DFT results

* diamond cubic elemental silicon, substitutional S impurity adjacent to interstitial Ni, total magnetic moment 0 μB for q = +2 and 1 μB for q = +1: r2SCAN (remark: other motions may carry the capture; such barriers missed their lab check, and real ones can be far lower) Marcus activation energy for electron capture by the defect in charge state +2 1.19 eV
* low quartz (silicon(IV) oxide), interstitial C, total magnetic moment 0 μB for q = +2 and 1 μB for q = +1: DD-r²SCAN (remark: the same atoms are lower as another defect; one charge is never the lowest (negative U); other motions may carry the capture; the carrier changes its orbital on the way; one vibration describes it poorly; such barriers missed their lab check, and real ones can be far lower) Marcus activation energy for electron capture by the defect in charge state +2 0.42 eV
* monoclinic HfO2 in P21/c, interstitial Ag, net spin 1 μB at charge +2 and 0 μB at charge +1: DD-r²SCAN (remark: other motions may carry the capture; one vibration describes it poorly; such barriers missed their lab check, and real ones can be far lower) Marcus activation energy for electron capture by the defect in charge state +2 1.65 eV
* beta-trisilicon tetranitride, interstitial Fe, N↑ − N↓ equivalent to 2 μB at q = 0 and 3 μB at q = -1, higher-lying local minimum at q = -1: HISS (remark: the carrier changes its orbital on the way; such barriers missed their lab check, and real ones can be far lower) Marcus activation energy for electron capture by the defect in charge state 0 0.10 eV
* hexagonal gallium mononitride, Ga monovacancy, N↑ − N↓ equivalent to 0 μB at q = +1 and 1 μB at q = 0, higher-lying local minimum at q = 0: HSE06 (remark: the spin is unsure; may be a broken-symmetry spin state; other motions may carry the capture; such barriers missed their lab check, and real ones can be far lower) Marcus activation energy for electron capture by the defect in charge state +1 1.63 eV
* 4H-carborundum, vanadium incorporated on the Si sublattice, k configuration on the Si sublattice, M(q = +1) = 0 μ_B, M(q = 0) = 1 μ_B: HSE06 (remark: such barriers missed their lab check, and real ones can be far lower) Marcus activation energy for electron capture by the defect in charge state +1 2.06 eV, classical barrier to hole trapping by the defect in charge state 0, from configuration-coordinate curves 0.38 eV, hole capture barrier from Marcus theory (initial charge state 0) 0.34 eV